Calculated properties

When As on Si's site next to N on O's site in α-quartz SiO2 [P3221] (charge +1, spin 1/2, about C1 symmetry, nucleus: O with 2 Si at 1.59 to 1.62 Å, 2.63 Å from the atom with the most spin) is calculated with DD-PBE0 on HSE06 geometries, the isotropic part of the ¹⁷O hyperfine tensor is -1.60 MHz, the ¹⁷O dipolar hyperfine coupling T (A∥ = a_iso + 2T) is -1.12 MHz, the ¹⁷O CQ is -5.44 MHz and the atomic spin population (Voronoi partitioning) is 0.004 electrons.
We ran DD-PBE0 on HSE06 geometries on the N–N complex (N_{O}–N_{O}) in monoclinic hafnium oxide [No. 14] (charge +1, spin 1/2, on the O site with 3 Hf at a mean 2.08 Å and the O site with 3 Hf at a mean 2.08 Å, about C1 symmetry, nucleus: O with 4 Hf at 2.15 to 2.26 Å, 5.03 Å from the atom with the most spin) and found that its isotropic part of the ¹⁷O hyperfine tensor is -5.61 MHz, its ¹⁷O dipolar hyperfine coupling T (A∥ = a_iso + 2T) is -1.16 MHz, its ¹⁷O CQ is -0.84 MHz and its atomic spin population (Voronoi partitioning) is 0.007 electrons.